Computed values

When a (110)-oriented surface of cubic ScVOs2 (#225) is calculated with r²SCAN, the surface energy γ is 2.67 J m⁻². When chalcopyrite MgSnAs2 is calculated with r2SCAN+rVV10, the density ρ is 4.44 g/cc, the E_hull (compound itself excluded from the hull) is -24 meV/atom and the cohesive energy Ec is 3.25 eV atom⁻¹. When rhombohedral Zr2Ta4Al7 (#166) is calculated with r²SCAN (remark: the magnetic order is undecided), the total magnetic moment per atom is 0.04 μ_B/atom. We ran r²SCAN on a (001)-oriented surface of monoclinic AgAl9P4Se8 (#5) and found that its surface energy γ is 0.45 J m⁻². We ran r2SCAN+U+rVV10 on TiV2O7 (C2/c) and found that its bulk elastic modulus is 158 GPa. We ran DD-RSH-CAM with spin-orbit coupling on orthorhombic In2AlN3 (#36) and found that its calculated Eg^dir − Eg (DD-RSH-CAM) is 0.00 eV. We ran r²SCAN on triclinic Lu12Zr11PO41N (#1) and found that its bulk elastic modulus is 118 GPa. When the (111) surface of ScMnCo2 (Fm-3m) is calculated with r²SCAN, the surface energy γ is 2.02 J m⁻². We ran r²SCAN on Zr10Ni4Pt6In6Sb3Te (P1) and found that its density ρ is 9.35 g/cc, its E_hull (compound itself excluded from the hull) is 17 meV/atom, its cohesive energy Ec is 5.35 eV atom⁻¹ and its Fermi-level density of states is 0.38 per eV per atom. When trigonal PtGe2Te2I2Cl2 (#164) is calculated with rev-vdW-DF2, the volume is 29.3 A^3/atom. We ran r²SCAN on triclinic SrLa12Sn2MoO24 (#2) and found that its bulk elastic modulus is 117 GPa. When tetragonal Pr2Pt2In (#127) is calculated with r²SCAN (remark: 4f moments left out), the total magnetic moment per atom is 0.00 μ_B/atom. We ran band alignment (HSE06, as a correction to r2SCAN) on a (010)-oriented surface of orthorhombic strontium metatantalate (SrTa2O6) (#60) (against: SiC) (remark: about 0.6 eV less on a face of like energy) and found that its Ev(cubic SiC) − Ev at the HSE06 level is 2.02 eV. When monoclinic Sn2SiS4 (#14) is calculated with a learned potential, on slabs that it relaxed and DFT didn't, the mean surface energy γ of the equilibrium morphology (slabs relaxed by ML force field, not by DFT) is 0.28 J m⁻², the relative area of the predominant {hkl} family on the equilibrium crystal shape (ECS), from MLIP-optimized slabs without DFT reoptimization is 39 %, the Wulff shape flatness (MLIP-relaxed slabs, no DFT relaxation) is 1.7, the Wulff shape elongation (MLIP-relaxed slabs, no DFT relaxation) is 1.1 and the equilibrium morphology sphericity (slabs optimised by ML potential, not by DFT) is 0.87. We ran r²SCAN on a (100)-oriented surface of tetragonal Hf2Ru4SnSi (#123) and found that its surface energy γ is 2.25 J m⁻². We ran r²SCAN on the (131) surface of Ti3SiO (Cmcm) and found that its surface energy γ is 1.94 J m⁻². We ran r²SCAN on KSc3Zr2S6 (R-3m) and found that its total magnetic moment per atom is 0.00 μ_B/atom. When a (21-31)-oriented surface of rhombohedral HgCd3Ta4O14 (#166) is calculated with r²SCAN, the surface energy γ is 1.30 J m⁻². We ran r2SCAN+rVV10 on rhombohedral La6YBiO12 (#148) and found that its density ρ is 6.23 g/cc, its E_hull (compound itself excluded from the hull) is 40 meV/atom and its cohesive energy Ec is 6.76 eV atom⁻¹. When BaPb2TeSe2 (P-3m1) is calculated with r2SCAN+rVV10, the shear modulus is 25 GPa and the tensile modulus is 63 GPa. We ran r²SCAN on RhSi (Pnma) and found that its density ρ is 7.96 g/cc, its E_hull (compound itself excluded from the hull) is -49 meV/atom, its cohesive energy Ec is 5.89 eV atom⁻¹ and its Fermi-level density of states is 0.27 per eV per atom. In experiments on RhSi (Pnma), the density is 8.071 g/cm³ (MnP type, X-ray density). We ran r2SCAN+U on orthorhombic YCuO3 (#57) and found that its shear modulus is 68 GPa and its tensile modulus is 175 GPa. When monoclinic Cu2SiSe3 (#9) is calculated with HSEsol, the total magnetic moment per atom is 0.00 μ_B/atom. We ran r2SCAN+rVV10 on the (01-15) surface of Th3PaC4 (R-3m) and found that its E_vac − EF is 2.23 eV.